Simulation summary

Calculations on InB5N6 in P-62m with r2SCAN+D3(BJ) (remark: doubtful) yield a me* of 1.05 m0.

With PBE, we obtain for HfSiO4 in Ima2 (+1% uniaxial strain along [100], other dimensions held) a me* of 0.78 m0.